First-principles data

Task: estimate the r²SCAN+rVV10 result for TiSn2S4Se2 [C2/m].
Answer: mean distance d_avg of the 6 nearest atoms from the Ti site 2.512 Å